LiErSe2 (R-3m) by r²SCAN → square root of the c-axis mean-square displacement (MSD) of Li at 298 K 0.184 Å, r.m.s. amplitude of thermal vibration of Li transverse to the c-axis at T = 298 K 0.203 Å, square root of the c-axis mean-square displacement (MSD) of Er at 298 K 0.106 Å, r.m.s. amplitude of thermal vibration of Er transverse to the c-axis at T = 298 K 0.085 Å, square root of the c-axis mean-square displacement (MSD) of Se at 298 K 0.094 Å, r.m.s. amplitude of thermal vibration of Se transverse to the c-axis at T = 298 K 0.092 Å
inverse spinel NiIn2S4 (No. 74) by r²SCAN → rms displacement of S along the a axis at 298 K 0.090 Å, RMS atomic displacement (S, b axis, 298 K) 0.093 Å, square root of the c-axis mean-square displacement (MSD) of S at 298 K 0.090 Å
triclinic C4H12O14P2Zn (No. 2) by r2SCAN+rVV10 → rms displacement of O along the a axis at 298 K 0.148 Å, RMS atomic displacement (O, b axis, 298 K) 0.134 Å, square root of the c-axis mean-square displacement (MSD) of O at 298 K 0.157 Å
cinnabar-type HgSe by r2SCAN+rVV10 → square root of the c-axis mean-square displacement (MSD) of Hg at 298 K 0.141 Å, r.m.s. amplitude of thermal vibration of Hg transverse to the c-axis at T = 298 K 0.157 Å, square root of the c-axis mean-square displacement (MSD) of Se at 298 K 0.120 Å, r.m.s. amplitude of thermal vibration of Se transverse to the c-axis at T = 298 K 0.123 Å
hexagonal SrGaAsO (No. 186) by r²SCAN → square root of the c-axis mean-square displacement (MSD) of O at 298 K 0.089 Å, r.m.s. amplitude of thermal vibration of O transverse to the c-axis at T = 298 K 0.099 Å
monoclinic MgMn2WO6 (No. 14) by r2SCAN+U → rms displacement of Mg along the a axis at 298 K 0.073 Å, RMS atomic displacement (Mg, b axis, 298 K) 0.069 Å, square root of the c-axis mean-square displacement (MSD) of Mg at 298 K 0.078 Å, rms displacement of Mn along the a axis at 298 K 0.092 Å, RMS atomic displacement (Mn, b axis, 298 K) 0.086 Å, square root of the c-axis mean-square displacement (MSD) of Mn at 298 K 0.101 Å
orthorhombic LuY7O12 (No. 24) by r²SCAN → rms displacement of O along the a axis at 298 K 0.074 Å, RMS atomic displacement (O, b axis, 298 K) 0.074 Å, square root of the c-axis mean-square displacement (MSD) of O at 298 K 0.074 Å
hexagonal Cs3Ir2H9 (No. 194) by r²SCAN → square root of the c-axis mean-square displacement (MSD) of Cs at 298 K 0.181 Å, r.m.s. amplitude of thermal vibration of Cs transverse to the c-axis at T = 298 K 0.162 Å, square root of the c-axis mean-square displacement (MSD) of Ir at 298 K 0.135 Å, r.m.s. amplitude of thermal vibration of Ir transverse to the c-axis at T = 298 K 0.137 Å, square root of the c-axis mean-square displacement (MSD) of H at 298 K 0.196 Å, r.m.s. amplitude of thermal vibration of H transverse to the c-axis at T = 298 K 0.206 Å
hexagonal Ba3Cr2MoO9 (No. 194) by r2SCAN+U → square root of the c-axis mean-square displacement (MSD) of O at 298 K 0.077 Å, r.m.s. amplitude of thermal vibration of O transverse to the c-axis at T = 298 K 0.077 Å
monoclinic Ba4Cu2O7 (No. 14) by r²SCAN → rms displacement of Ba along the a axis at 298 K 0.077 Å, RMS atomic displacement (Ba, b axis, 298 K) 0.085 Å, square root of the c-axis mean-square displacement (MSD) of Ba at 298 K 0.084 Å, rms displacement of Cu along the a axis at 298 K 0.069 Å, RMS atomic displacement (Cu, b axis, 298 K) 0.074 Å, square root of the c-axis mean-square displacement (MSD) of Cu at 298 K 0.076 Å
monoclinic Sr2GaSiP (No. 11) by r2SCAN+rVV10 → rms displacement of Si along the a axis at 298 K 0.111 Å, RMS atomic displacement (Si, b axis, 298 K) 0.092 Å, square root of the c-axis mean-square displacement (MSD) of Si at 298 K 0.123 Å, rms displacement of P along the a axis at 298 K 0.101 Å, RMS atomic displacement (P, b axis, 298 K) 0.101 Å, square root of the c-axis mean-square displacement (MSD) of P at 298 K 0.107 Å
tetragonal CuInGa4Te8 (No. 111) by r2SCAN+rVV10 → square root of the c-axis mean-square displacement (MSD) of Te at 298 K 0.111 Å, r.m.s. amplitude of thermal vibration of Te transverse to the c-axis at T = 298 K 0.113 Å